First-principles data

Q: What does HSEsol give for monoclinic In3SbS6 (#11)?
A: The computed bandgap energy is 2.2 eV.

Task: estimate the HSE06 result for orthorhombic Nb4Bi5AgO18 (#26).
Answer: computed bandgap energy 2.7 eV

Task: estimate the r2SCAN result for monoclinic Bi3YO6 (#4).
Answer: computed bandgap energy 2.6 eV

Task: estimate the HSE06 result for AuGaO2 (P63/mmc).
Answer: computed bandgap energy 1.1 eV